Calculated properties

Task: estimate the RPBE//rev-vdW-DF2 result for ScZn12 (I4/mmm) (remark: not checked against measurements).
Answer: ΔH_f -0.1 eV per atom

Task: estimate the rev-vdW-DF2 result for Hf4Al3 (P6/mmm).
Answer: ΔH_f -0.4 eV per atom

Q: What does rev-vdW-DF2 give for Cu2P7 (C2/m) (remark: not checked against measurements)?
A: The ΔH_f (from solid Cu and black phosphorus) is -0.1 eV per atom.

Q: What does r2SCAN+rVV10//rev-vdW-DF2 give for β-ditantalum hydride (remark: not checked against measurements)?
A: The ΔH_f is -0.2 eV per atom.
Experiment gives Ta2H (phase not stated) a formation enthalpy of -32.6 kJ/mol (single crystal, 298 K).